formula  system  method  remark  oxygen-17 quadrupolar coupling C_Q [MHz]
am-InGaZnO₄  O atom (bonded to 2 In, 1 Ga and 1 Zn; 2.90 Å from the defect) at an O vacancy (charge 0; the missing O was bonded to 3 In and 1 Ga; nearest metals In at 1.5 Å, In at 2.1 Å, Ga at 2.5 Å, In at 2.8 Å and Ga at 3.5 Å)  HSE06 on r2SCAN geometries  such values missed their lab check; a learned potential made the glass  -3.93